Simulation summary

formula, space group, case, method, remark, result
melt-quenched amorphous InGaZnO₄ (quench rate 270 K/ps), -, "O atom (bonded to 2 In and 1 Ga; 2.80 Å from the defect) at an O vacancy holding one H (charge -1; as H on metal; the missing O was bonded to 2 In and 1 Ga; nearest metals In at 1.8 Å, Ga at 2.1 Å, In at 2.4 Å, In at 3.5 Å and Ga at 3.5 Å)", r²SCAN, "not checked against measurements; a learned potential made the glass; it may ionize in a larger cell; metals trap two of the electrons, and in HSE06 such forms are almost never as stable as charge +1; without the cell's charged background, about 0.2 eV higher per unit of positive charge; with the core hole its sign may differ", "O 1s binding energy shift in the initial-state approximation, relative to the O mean in the pristine film -0.49 eV; O 1s binding energy shift without final-state effects, relative to the same atom in the absence of the defect -0.46 eV"
zinc-blende BP, F-43m, "C on P's site, charge -1, no free-carrier scattering", r²SCAN + T-matrix and Boltzmann transport, this method missed its lab check on dopants that give free carriers, defect concentration for a 10% reduction in lattice thermal conductivity at room temperature 3.2e+19 per cm³; defect concentration for a 50% reduction in lattice thermal conductivity at room temperature 5.1e+20 per cm³
gas-phase reaction SiI3OCH3 → SiIOCH3 + I2, -, -, ωB97M(2)//PBE0-D3(BJ), the same calculation in ωB97M-V missed its lab check on main-group barriers; the program warned about an electronic state, "ΔH‡(298 K), single step 312.0 kJ mol⁻¹"
W at the Σ11 (332)[1-10] symmetric tilt grain boundary in bcc Mo, -, one solute atom per 0.93 nm², r²SCAN, not checked against measurements, "surface segregation energy from a substitutional site in bulk Mo, solute at its most stable site on either fracture surface (negative if bound) 0.01 eV"